compound & symmetry & case & method & result & observed \\
\hline
Pt2Pd9Ag & P4/mmm, No. 123 & neutral interstitial O, 24-atom cell & HISS & near-Fermi-level density of states (DOS, window half-width ≈ 0.4 eV) 0.744 states/eV per atom & - \\
Y2Sc2CSb2 & I4/mmm & - & BEEF-vdW & near-Fermi-level density of states (DOS, window half-width ≈ 0.4 eV) 0.721 states/eV per atom & - \\
Mg3Pd3In & R-3m, No. 166 & Fe substitutional on Pd, 1 in 12 & GGA-PBEsol & near-Fermi-level density of states (DOS, window half-width ≈ 0.4 eV) 0.419 states/eV per atom; degree of spin polarisation around E_F -16.94 %; net spin magnetic moment per cell 1.286 μ_B; maximum atom-resolved spin moment 1.857 μ_B & - \\
Hf4NO & P21/c, No. 14 & - & GGA-PBEsol & near-Fermi-level density of states (DOS, window half-width ≈ 0.4 eV) 0.464 states/eV per atom; VRH shear modulus G 116.5 GPa; VRH-averaged elastic modulus E 289.8 GPa; Poisson's ratio (Voigt–Reuss–Hill average) 0.244; polycrystalline longitudinal sound velocity 5.000 km s⁻¹; v_t (polycrystal) 2.909 km s⁻¹ & - \\
TiMo5IrAg & Pmm2 & Mg substituting for Ag, 1 in 4 & r²SCAN & near-Fermi-level density of states (DOS, window half-width ≈ 0.4 eV) 0.927 states/eV per atom & - \\
MgPt6Al & P4/mmm, No. 123 & neutral Mg-on-Pt antisite defect (next to 4 Al and 8 Pt), 32-atom cell & HSE & near-Fermi-level density of states (DOS, window half-width ≈ 0.4 eV) 0.499 states/eV per atom & - \\
HfGaAl & P4/nmm, No. 129 & - & optB88-vdW & near-Fermi-level density of states (DOS, window half-width ≈ 0.4 eV) 0.403 states/eV per atom & - \\
Ag7Zn2Ga2 & Imm2 & - & GGA-PBEsol & near-Fermi-level density of states (DOS, window half-width ≈ 0.4 eV) 0.248 states/eV per atom & - \\
L12 Ni3Fe & Pm-3m & - & vdW-DF2 & near-Fermi-level density of states (DOS, window half-width ≈ 0.4 eV) 0.986 states/eV per atom; degree of spin polarisation around E_F -58.09 %; maximum atom-resolved spin moment 2.741 μ_B & ordered moment 2.97 μB (Cu3Au type, for Fe, ordered, neutron diffraction) \\
TiPt2S2Se4 & P-3m1, No. 164 & P substitutional on Se (site 1 of 2), 1 in 16 & rVV10 & near-Fermi-level density of states (DOS, window half-width ≈ 0.4 eV) 0.453 states/eV per atom & - \\
Sr3Mg2In9 & C2/m, No. 12 & - & HSE03 & near-Fermi-level density of states (DOS, window half-width ≈ 0.4 eV) 0.358 states/eV per atom & - \\
Ag5Au2 & C2/m, No. 12 & - & vdW-DF & near-Fermi-level density of states (DOS, window half-width ≈ 0.4 eV) 0.245 states/eV per atom & - \\
CoSn2 & I4/mcm, No. 140 & Sb substitutional on Sn, 1 in 16 & r2SCAN+rVV10 & near-Fermi-level density of states (DOS, window half-width ≈ 0.4 eV) 0.476 states/eV per atom & - \\
211 MAX phase Nb2AlC & - & Bi substitutional on Nb, 1 in 16 & HSE12s & near-Fermi-level density of states (DOS, window half-width ≈ 0.4 eV) 0.320 states/eV per atom & - \\
ZrRhAl5 & P4/mmm, No. 123 & - & MS-PBEl & near-Fermi-level density of states (DOS, window half-width ≈ 0.4 eV) 0.318 states/eV per atom & - \\
Zr5Te6 & P-3m1, No. 164 & Hf substitutional on Zr (site 4 of 4), 1 in 15 & rev-vdW-DF2 & near-Fermi-level density of states (DOS, window half-width ≈ 0.4 eV) 0.615 states/eV per atom & - \\